Simulation summary

[PBEsol] Ir2 Ni1 O6 (space group #136): magnetization M = 0.15 μB per atom
[SevenNet-0 (machine-learned potential)] Al5 Ni1 Sc3 (space group #157), neutral scandium antisite on the aluminum site (Sc_Al) (6-fold site), 27-atom cell, μ_i = μ_i(pure element): defect formation energy = 0.70 eV
[r2SCAN] Sb5 Sc1 Se6 Te3, freestanding sheet: a-axis lattice constant = 4.086 Å, b-axis lattice constant = 21.36 Å, vertical distance between the top and bottom atoms = 7.016 Å
[HSE06] Mg1 Zn2 Zr1, (110) slab, about 9 Å thick, with silver in place of the outermost magnesium: electron work function = 4.04 eV
[PBEsol+DMFT] Na2TiTeO6 (space group R3): highest long-lived on-site d-electron moment in the paramagnetic (PM) phase = 0.022 μB, largest instantaneous d-shell moment m_inst = 1.150 μB
[vdW-DF3-opt2] S2 Zr1, freestanding sheet: valence band maximum below the vacuum level = 6.59 eV
[r2SCAN] As4 Cd1 Ge2 Zn1 (space group #82): volume = 23.8 Å³ per atom
[HSE06] PtAu4Ag (space group Cmc21), neutral Ag-on-Pt antisite, 36-atom cell: N(E) within ~0.4 eV of E_F = 0.260 states/eV per atom
[HSE06] RhHg2 (space group P4/mmm): N(E) within ~0.4 eV of E_F = 0.291 states/eV per atom
[HSE06] Cu2 Se4 Sn1 Zn1 (space group #121), antimony substitutional on selenium (Sb_Se), 1-in-16 replacement: theoretical HOMO-LUMO energy gap ΔE_HL = 0.000 eV
[HSE03] SrLaCo2O5 (space group P4/mmm): magnetization M = 0.76 μB per atom
[SG4] Cd2Hg2ZnSe5 (space group I-4m2), (100) surface, 8.5 Å film: valence band maximum below the vacuum level = 5.30 eV
[r2SCAN] Ba2 O6 Ti1 Zr1 (space group #225), lanthanum substitutional on zirconium (La_Zr), 1-in-4 replacement (remark: doubtful): substitution energy E_sub = 4.53 eV
[r2SCAN] Ag4Br3I (space group I-42m), neutral Br-on-I antisite, 32-atom cell: mean outward NN displacement Δr around the defect = -0.091 Å, max. displacement of host atoms = 0.106 Å
[r2SCAN] Co1 Ir6 Ni1 (space group #12), neutral vacant iridium site (Va_Ir) (next to 3 Co, 8 Ir and 1 Ni), 32-atom simulation cell: mean outward NN displacement Δr around the defect = -0.037 Å, max. displacement of host atoms = 0.065 Å
[HSEsol] Cu3 Ni1 O14 V4 (space group #1): directionally averaged hole effective mass (harmonic mean) = 1.889 m₀, largest on-site spin moment = 1.713 μB, Cu₂V₂O₇–Ni₂V₂O₇ mixing energy (C2/c endmembers as reference) = 0.904 meV per atom
[PBEsol] Ru2 Si2 Yb1, (100) slab, about 8 Å thick, with gold in place of the outermost ruthenium (remark: doubtful): N(E) within ~0.2 eV of E_F = 1.436 states/eV per atom
[PBEsol] Cu1 P2 Pd7(100) (space group #139), d_slab = 3.9 Å: electron work function = 4.80 eV
[r2SCAN] Ag2 Fe1 S4 Sn1 (space group #42), aluminum substitutional on tin (Al_Sn), 1-in-4 replacement (remark: doubtful: it includes the strain energy of another functional's geometry): substitution energy E_sub = -1.90 eV
[r2SCAN] In1 Ni8(110) (space group #139), d_slab = 10.7 Å: average nearest-neighbor distance = 2.432 Å, slab thickness d between the centres of the outermost atoms = 9.080 Å, shortest interatomic distance d_min = 2.381 Å
[BEEF-vdW] Au1 Co1 N1 Sr2 (space group #123), gallium substitutional on gold (Ga_Au), 1-in-6 replacement (remark: doubtful: it includes the strain energy of another functional's geometry): substitution energy E_sub = 1.11 eV
[r2SCAN] Ag1 K2 S4 V1(010) (space group #70), d_slab = 16.1 Å: valence band maximum below the vacuum level = 5.01 eV
[MACE-MPA-0 (machine-learned potential)] K2 Pb1 Se4 Zr1 (space group #10), neutral potassium antisite on the zirconium site (K_Zr), 32-atom cell, μ_i = μ_i(pure element): defect formation energy = 3.15 eV
[PBEsol] Co2 Cu3 Pt2(001) (space group #12), d_slab = 11.9 Å: magnetization M = 0.57 μB per atom
[r2SCAN] C3 Nb5 Zr2 (space group #166), neutral vacant zirconium site (Va_Zr), 40-atom cell, μ_i = μ_i(pure element): defect formation energy = 2.71 eV
[PBEsol] Ge4 Pb1 Si10 Sn1 (space group #38): Hill-averaged Poisson ratio = 0.230, longitudinal wave velocity of the polycrystalline aggregate = 5.913 km s⁻¹, S-wave velocity of the polycrystalline material = 3.500 km s⁻¹, θ_D^el = 408.8 K
[HSEsol] C1 Hf1 Mo1 N1 (space group #157), chromium substitutional on molybdenum (Cr_Mo) (6-fold site), 16.7% Cr doping: N(E) within ~0.4 eV of E_F = 0.318 states/eV per atom
[r2SCAN] In1 Sb1(001) (space group #136), d_slab = 11.6 Å: CBM depth below vacuum = 4.23 eV [observed: In1 Sb1 (cubic, F-43m): electron affinity 4.59 eV]
[LDA] LiSr2Fe2N3 (space group C2/c), Co substituting for Fe, 1 in 8: total magnetization of the cell = 1.065 μB, largest on-site spin moment = 2.114 μB
[HSE06] BaCaCuAl (space group R3m), In substituting for Al, 1 in 7: N(E) within ~0.4 eV of E_F = 0.750 states/eV per atom
[HSE06] Ir1 O4 Sr2 (space group #139): theoretical band gap E_g = 0.00 eV [observed: Ir1 O4 Sr2 (I41/acd): optical gap 0.3 eV (298 K, approximate value, optical conductivity)]
[HSE06] Ba5Ag (space group P4/mmm), (101) surface, 8.1 Å film: electron work function = 2.34 eV